Calculated properties

## amorphous Ta2O5 with 4.7 OH per nm², reaction SiMe2(NMe2)2 → SiMe2(NMe2)* + NMe2* (SiMe2(NMe2)2 = bis(dimethylamino)dimethylsilane), 1.27 nm² cell
r2SCAN+rVV10 results
remark: one patch of a glass that a learned potential made; the slab has a lower form
Bader charge of the reacting Ta atom at the transition state: 3.00 e
Bader charge of the reacting O atom at the transition state: -1.33 e
Bader charge of the reacting Si atom at the transition state: 3.04 e
Bader charge of the reacting N atom at the transition state: -1.34 e